First-principles data

formula & space group & functional & average nearest-neighbor distance at the 12-coordinate Ca site [Å] \\
\hline
Ca$_2$WTiO$_6$ & C2/m, monoclinic & r²SCAN & 2.751 \\